When Sc2Ta2W3Re2 in I4/mmm is calculated with RPA on RPBE's orbitals, for r²SCAN+rVV10's lowest face, the surface energy by the RPA is 1.02 J/m². We ran RPA on RPBE's orbitals, for r²SCAN's lowest face on D022 TiAl3 in I4/mmm and found that its surface energy by the RPA is 1.66 J/m². We ran RPA on RPBE's orbitals, for r²SCAN's lowest face on Ni2ZnSi in P4/mmm, tetragonal and found that its surface energy by the RPA is 1.55 J/m². When CoNiGaSnGe in P3m1, trigonal is calculated with RPA on RPBE's orbitals, for r²SCAN's lowest face, the surface energy by the RPA is 0.88 J/m².